Simulation summary

According to GGA-PBE, NiCo$_{2}$Fe$_{3}$ [Cmmm] (-1% biaxial strain in the (001) plane) has a density of states within about 0.2 eV of the Fermi level of 0.942 states/eV per atom, a spin polarisation near the Fermi level of -71.74 %, a largest spin moment on one atom of 2.736 μB, an energy relative to the unstrained cell of 0.363 meV/atom and a mean in-plane stress, positive in tension of -0.638 GPa.